Simulation summary

LiYbP4O12 (lithium ytterbium tetraphosphate) (space group C2/c, no. 15) by r2SCAN -> mean Bader charge (Li) 0.91 e, mean Bader charge (Yb) 2.36 e, mean Bader charge (P) 3.89 e, mean Bader charge (O) -1.57 e
Pb3TeO6 (space group R-3) by r2SCAN+SOC -> valence spin splitting 0.00 meV, valence spin splitting coefficient α 0.00 eV Å, conduction spin splitting 0.00 meV, conduction spin splitting coefficient α 0.00 eV Å
NaNpP2O7 (space group C2, no. 5) by r2SCAN -> magnetisation 0.30 T
Sc6IrPt5 (space group Cmmm, no. 65) by r2SCAN -> volume 17.5 Å³ per atom
Ba2PtCu (space group R3m, no. 160) by r2SCAN+rVV10 (remark: metallic, and in good metals electrons carry most of the heat) -> electronic thermal conductivity by Wiedemann Franz at 300 K (r2SCAN) 21 W/(m K), bulk over shear modulus 3.03, longitudinal sound speed 2.23 km/s, transverse sound speed 1.07 km/s, mean sound speed 1.20 km/s, Debye temperature 108 K, minimum lattice thermal conductivity 0.22 W/(m K)
RbCeNiS3 (space group Cmcm, no. 63) by r2SCAN+rVV10 -> net magnetic moment 0.00 μB per atom
Dy(OH)2Cl (space group P21/m, no. 11) by r2SCAN+rVV10 -> bulk modulus 57 GPa
C42H30N2O2 (space group P-1, no. 2) by r2SCAN+rVV10 -> theoretical band gap 1.96 eV
K2SnF6·H2O (space group Fddd, no. 70) by r2SCAN -> theoretical band gap 5.18 eV
Pt4CuZn (space group P4/mmm, no. 123) by r2SCAN -> colour CIELAB (L*) 85, colour CIELAB (a*) 0.00, colour CIELAB (b*) 7, colour CIELAB (C*) 7
CrF4 (chromium tetrafluoride) (space group I41md, no. 109) by r2SCAN+U shifted to the HSE06 gap -> onset of direct absorption at 1 per μm 4.90 eV, theoretical onset above band gap 1.63 eV, onset of direct absorption at 10 per μm 4.96 eV, direct absorption at 589 nm 0.00 per μm, efficiency of an ideal solar cell 0.5 μm thick by direct absorption 0.3 %
MgCuAl (space group Fmmm, no. 69) by r2SCAN -> colour CIELAB (L*) 88, colour CIELAB (a*) 0.00, colour CIELAB (b*) 0.00, colour CIELAB (C*) 0.00